tantalum dihydride (Fm-3m) by r2SCAN meta-GGA => E_form -0.11 eV/atom
KNaTe (P63/mmc) by r²SCAN+rVV10 (remark: without LO-TO splitting) => highest phonon wavenumber at q = 0 (without LO–TO splitting) 189 1/cm
TaBa2N3 (C2/c) by r²SCAN+rVV10 => total magnetic moment per atom 0.00 Bohr magnetons per atom
GaLa3 (P6_3/mmc) by PBE, from the Fermi surface => mean plasma energy ħω_p 3.42 eV
BeK4Sb2 (R-3m) by HSE06 hybrid DFT => calculated direct band gap 1.69 eV
ZnKAs (P6_3/mmc) by r²SCAN+rVV10 (remark: without LO-TO splitting) => highest phonon wavenumber at q = 0 (without LO–TO splitting) 245 1/cm
PbCs2O3 (Cmcm) by HSE06, of the electrons alone, at long wavelengths => optical birefringence 0.139, RI 1.868
elpasolite AlKCs2F6 (Fm-3m) by r2SCAN meta-GGA => mean atomic volume 17.4 Å³/atom
LuTlTe2 (R-3m) by G0W0 from r²SCAN (with r²SCAN's spin-orbit coupling added) => calculated minimum direct band gap (G0W0+SOC) 2.26 eV, calculated energy difference between the lowest direct and fundamental quasiparticle gaps (G₀W₀ including spin–orbit coupling) 0.98 eV
GaTl3F6 (Fm-3m) by HSE06 hybrid DFT => calculated bandgap 4.24 eV
In3ZnSr (I4mm) by r2SCAN meta-GGA => density 6.38 g/cm3, energy relative to competing phases -12 meV per atom, E_coh 2.51 eV/atom, electronic DOS g(EF) 0.24 per eV per atom
Al2NiCe (Cmcm) by r2SCAN meta-GGA => E_form -0.58 eV/atom